r2SCAN + spin-orbit coupling predicts that holes in hydrohalite (NaCl·2H2O) (remark: The holes are so heavy that they may hop rather than move in bands, which the calculation assumes) has a Seebeck coefficient at 600 K and a carrier concentration of 1e+18 cm⁻³ of 846 uV/K, a Seebeck coefficient at 600 K and a carrier concentration of 1e+19 cm⁻³ of 648 uV/K, a Seebeck coefficient at 600 K and a carrier concentration of 1e+20 cm⁻³ of 450 uV/K and a Seebeck coefficient at 600 K and a carrier concentration of 1e+21 cm⁻³ of 252 uV/K. r2SCAN + spin-orbit coupling predicts that electron carriers in R-Nb2O5 has a Seebeck coefficient at 600 K and a carrier concentration of 1e+18 cm⁻³ of -568 uV/K, a Seebeck coefficient at 600 K and a carrier concentration of 1e+19 cm⁻³ of -372 uV/K, a Seebeck coefficient at 600 K and a carrier concentration of 1e+20 cm⁻³ of -188 uV/K and a Seebeck coefficient at 600 K and a carrier concentration of 1e+21 cm⁻³ of -81 uV/K. HSE06 + spin-orbit coupling predicts that holes in Ga2BiS4 (#126) has a Seebeck coefficient at 600 K and a carrier concentration of 1e+18 cm⁻³ of 727 uV/K, a Seebeck coefficient at 600 K and a carrier concentration of 1e+19 cm⁻³ of 529 uV/K, a Seebeck coefficient at 600 K and a carrier concentration of 1e+20 cm⁻³ of 332 uV/K and a Seebeck coefficient at 600 K and a carrier concentration of 1e+21 cm⁻³ of 143 uV/K. HSE06 + spin-orbit coupling gives electron carriers in Bi2OF4 (#15) a Seebeck coefficient at 600 K and a carrier concentration of 1e+18 cm⁻³ of -698 uV/K, a Seebeck coefficient at 600 K and a carrier concentration of 1e+19 cm⁻³ of -500 uV/K, a Seebeck coefficient at 600 K and a carrier concentration of 1e+20 cm⁻³ of -303 uV/K and a Seebeck coefficient at 600 K and a carrier concentration of 1e+21 cm⁻³ of -117 uV/K. r2SCAN + spin-orbit coupling predicts that holes in HgAs2 (#164) (remark: The undoped crystal's own electrons and holes change the coefficient by 10 μV/K or more up to 10¹⁸ per cm³ at 300 K, up to 10¹⁹ at 600 K and up to 10²⁰ at 900 K, and the second set's often at heavier doping and lower temperature too. Those values, of which some even have their sign reversed, hang on the gap, and on giving electrons and holes the same relaxation time. r2SCAN usually makes a gap too narrow. HSE06 gives these bands a gap of 0.26 eV) has a Seebeck coefficient at 600 K and a carrier concentration of 1e+18 cm⁻³ of -51 uV/K, a Seebeck coefficient at 600 K and a carrier concentration of 1e+19 cm⁻³ of 91 uV/K, a Seebeck coefficient at 600 K and a carrier concentration of 1e+20 cm⁻³ of 155 uV/K and a Seebeck coefficient at 600 K and a carrier concentration of 1e+21 cm⁻³ of 39 uV/K. r2SCAN + spin-orbit coupling predicts that holes in Ca2MgWN4 (Pmn21) has a Seebeck coefficient at 600 K and a carrier concentration of 1e+18 cm⁻³ of 725 uV/K, a Seebeck coefficient at 600 K and a carrier concentration of 1e+19 cm⁻³ of 526 uV/K, a Seebeck coefficient at 600 K and a carrier concentration of 1e+20 cm⁻³ of 330 uV/K and a Seebeck coefficient at 600 K and a carrier concentration of 1e+21 cm⁻³ of 151 uV/K. HSE06 + spin-orbit coupling predicts that holes in tetragonal MgF2 has a Seebeck coefficient at 600 K and a carrier concentration of 1e+18 cm⁻³ of 736 uV/K, a Seebeck coefficient at 600 K and a carrier concentration of 1e+19 cm⁻³ of 538 uV/K, a Seebeck coefficient at 600 K and a carrier concentration of 1e+20 cm⁻³ of 342 uV/K and a Seebeck coefficient at 600 K and a carrier concentration of 1e+21 cm⁻³ of 166 uV/K. HSE06 + spin-orbit coupling predicts that electron carriers in V2Ba2O7 (#2) (remark: The electrons are so heavy that they may hop rather than move in bands, which the calculation assumes) has a Seebeck coefficient at 600 K and a carrier concentration of 1e+18 cm⁻³ of -811 uV/K, a Seebeck coefficient at 600 K and a carrier concentration of 1e+19 cm⁻³ of -612 uV/K, a Seebeck coefficient at 600 K and a carrier concentration of 1e+20 cm⁻³ of -414 uV/K and a Seebeck coefficient at 600 K and a carrier concentration of 1e+21 cm⁻³ of -220 uV/K.